Simulation summary

| Compound | Space group | Functional | Mean electron effective mass [electron masses] |
|---|---|---|---|
| AgBO2 (silver metaborate) | I-42d, no. 122 | rev-vdW-DF2 | 0.48 |
| Se2 Sn1 Te2 Zn3 | Amm2, no. 38 | DFT-HSE06 | 0.33 |